First-principles data

Task: estimate the TM result for CuAl2-type FeGe₂ ([001] axis strained by -2.4%, remaining dimensions unchanged).
Answer: magnetization M 0.43 μB per atom

Q: What does r²SCAN give for TaTiSi (Fmmm)?
A: The electrical resistivity at 300 K is 28.5 micro-ohm cm.

Task: estimate the GGA-PBEsol result for LiBeBi (P6₃mc).
Answer: formation enthalpy -0.09 eV atom⁻¹

Task: estimate the GGA-PBEsol result for Nb₂AuC (R3̄m).
Answer: C13 152.4 GPa, C33 350.4 GPa, C44 81.52 GPa, Poisson's ratio from the Hill-averaged bulk and shear moduli 0.310, vL (polycrystal) 5.459 km s⁻¹ and transverse elastic wave velocity in the polycrystal 2.863 km s⁻¹